r2SCAN predicts that HfTiNbSn in P4mm, #99 has a formation energy of -0.28 eV atom⁻¹.